First-principles data

compound & system & theory & remark & lattice thermal conductivity at 300 K with defect scattering from force-constant changes only [W/m-K] \\
\hline
4H-silicon carbide & aluminum on the carbon site, polytype 4H, site C_h, q = -1, N_def = 1E20 cm^-3, carrier scattering excluded, direction-averaged & PBEsol (partly with r²SCAN force constants) + T-matrix and Boltzmann transport & the same calculation in r2SCAN missed its lab check on dopants that give free carriers; the defect's scattering is probably a little low; from a small supercell, whose images affect the defect strongly & 202 \\